{"formula": "F-43m LiZnP(110) on Fm-3m ThO2(110)", "xc": "r²SCAN+rVV10 with HSE06 band edges", "valence band offset of the film with respect to the substrate [eV]": 3.41, "conduction band offset of the film with respect to the substrate [eV]": -0.769}
{"formula": "ZnGa2O4 (110) (Fd-3m) with a Ca3WO6 (10-1) (P21/c) overlayer", "xc": "r²SCAN+rVV10 with HSE06 band edges", "valence band offset of the film with respect to the substrate [eV]": -0.115, "conduction band offset of the film with respect to the substrate [eV]": 0.0854}